formula, space group, theory, remark, B_0 [GPa]
AgCuCdSiS4, I-4, Hartree-Fock, doubtful: it relaxed to a cell whose proportions differ from the given one's by over 8%, 48
KRbTiF4Cl2, Cm, PBE0, -, 15
TaAu5, C2/m, MACE-MPA-0 (machine-learned potential), doubtful: it relaxed to a cell whose proportions differ from the given one's by over 8%, 149
In4AlSb5, R3m, DFT (r2SCAN), -, 46
Na3LuBrCl5, P1, hybrid DFT (HSE06), -, 21
HgGaI4, P-1, HSE06+D3(BJ), -, 13
MgCdZnTe3, P1, DFT (PBEsol), -, 42
Cd6S2TeSe3, Cm, DFT (r2SCAN), -, 51
TaPt2, I4/mmm, PET-MAD-S 1.6 (machine-learned potential), -, 228
Ca2N2F, C2/c, PET-MAD-S 1.6 (machine-learned potential), -, 67
IrPt2Zn, P4/mmm, DFT (PBEsol), -, 265
ZrSnTe4, P3m1, HSE06+D3(BJ), -, 35
LaAuAl, Imm2, PET-OMat-S (machine-learned potential), -, 67
KInCl3, R3, DFT (PBEsol), -, 19
ZrTiPd, P4/nmm, optPBE-vdW, -, 129
PdPtIn2, Fm-3m, hybrid DFT (HSE06), -, 145
TaPt2S3Se3, P3m1, HSE06+D3(BJ), -, 59
MgCd5S4Te2, P1, PET-MAD-S 1.6 (machine-learned potential), -, 51
Ti3W5, Im-3m, PET-OMAD-S (machine-learned potential), -, 209
HfV2S4Se2, P-3m1, rVV10, -, 40
TiTaNbAl, F-43m, DFT (r2SCAN), -, 160
SbPO5, P4/nmm, SevenNet-0 (machine-learned potential), -, 145
Zr2TiS3H3Br3, Cm, rVV10, -, 47
Mg2BeCd3Te6, P3m1, DFT (PBEsol), -, 41